First-principles data

Within r²SCAN+rVV10, the etch step (*O)3SiF + MeOH(g) → (*O)2SiF(OCH3) + *OH (MeOH breaking the Si-O back bond) on (101)-oriented α-cristobalite SiO2 with 4.9 single surface silanol groups per square nanometer (1.63 nm² surface cell) is found to have a length of the newly formed Si–O bond in the product of 1.62 Å and a length of the newly formed O–H bond in the product of 0.98 Å.

The etch step (*Si)(*SiH)SiF2 + H2O(g) → (*Si)SiF2(OH) + *SiH2 (H2O breaking the Si-Si chain bond; once the site has reacted with 1 HF) on Si(110), with one H on each top Si atom (1.25 nm² cell) was studied in r²SCAN+rVV10, where its length of the newly formed Si-O bond in the product equals 1.66 Å and its length of the newly formed Si-H bond in the product equals 1.49 Å.

Within r²SCAN+rVV10, the reaction O-H* + O-Si(OEt)3* → (O)2Si(OEt)2* + EtOH (later ligand exchange; following O-H* + Si(OEt)4 → O-Si(OEt)3* + EtOH; the grafted Si is bonded to one O of the surface) on α-phase Al2O3(0001) surface after hydroxylation, with an areal density of bridging OH of 15.3 nm⁻² (1.37 nm² surface cell) is found to have a Si-O bond length of the newly formed bond in the product of 1.60 Å.